* bare Mo(110), reaction Si(NCO)4 → Si(NCO)3* + NCO*, 1.12 nm² cell: optB88-vdW//r²SCAN+rVV10 (remark: not checked against measurements) reaction energy (from the separated reactants to the adsorbed products) -4.23 eV
* bare Ru(0001), reaction MoCp2H2 → C10H11Mo* + H* (by C-H scission; MoCp2H2 = bis(cyclopentadienyl)dihydridomolybdenum), 1.01 nm² cell: rev-vdW-DF2//r²SCAN+rVV10 (remark: not checked against measurements) reaction energy (from the separated reactants to the adsorbed products) -3.51 eV